Computed values

With rev-vdW-DF2, we obtain for CFC(O)CCO* on Cu(111) a shortest bond from adsorbate C to surface Cu of 1.98 Å, a longest O-C bond length within the adsorbate of 1.22 Å, a longest C-C bond length within the adsorbate of 1.52 Å and a C-F bond length within the adsorbate of 1.38 Å.